Simulation summary

* Hf2 Ni1 [I4/mcm], (101) surface plane, non-spin-polarized: DFT-r2SCAN workfunction 3.7 eV
* Ba1 Cd1 Pt1 [Pnma], (100) surface plane: DFT-PBE workfunction 2.2 eV
* Ag1 Ba1 Pt1 Sr1 [Pmmn], (001) surface plane: DFT-PBE workfunction 2.0 eV
* CrB-type ScGa, (010) surface plane: DFT-PBE workfunction 3.3 eV